formula  system  theory  remark  result
an antiparallel bilayer of PtSe2 in AbC CbA stacking  at +2% biaxial strain, sites lettered from the bottom, anions in capitals  optB86b-vdW  not checked against measurements; sensitive to the choice of valence shells  energy relative to AbC AcB stacking 148.09 meV per unit cell; interlayer spacing between the facing atomic planes 3.724 Å
antiparallel bilayer of SnSe2 with its upper layer shifted 1/6 of the cell's long diagonal from AbC CbA stacking  sites lettered from the bottom, anions in capitals, AbC AcB is at 1/3  r2SCAN+rVV10  not checked against measurements  energy relative to AbC AcB stacking 57.20 meV per unit cell; interlayer spacing between the facing atomic planes 3.579 Å; electrostatic potential step (vacuum above minus below) 4.7 mV
antiparallel bilayer of PtSe2 on HfSe2 in AbC CbA stacking  stacking sequence read from the bottom up, capital letters denote anions, lattice-matched by strain  r2SCAN+rVV10  not checked against measurements  energy relative to AbC AcB stacking 85.50 meV per unit cell; interlayer spacing between the facing atomic planes 3.753 Å; electrostatic potential step (vacuum above minus below) 100.0 mV
bilayer HfS$_{2}$ (antiparallel, midway between AbC AcB and AbC BaC)  under -4% biaxial strain, stacking listed bottom to top, anions in uppercase  HSE06-D3(BJ) on r2SCAN+rVV10 geometries  not checked against measurements; sensitive to the layer spacing, which this method didn't relax  energy relative to AbC AcB stacking 16.63 meV per unit cell